COSe [No. 160], on the lattice of COS by rev-vdW-DF2 -> G_H 7.17 GPa, isotropic Young's modulus in the Voigt–Reuss–Hill (VRH) scheme 18.27 GPa, single-crystal elastic constant C11 19.48 GPa, single-crystal elastic constant C12 7.92 GPa, single-crystal elastic constant C13 3.13 GPa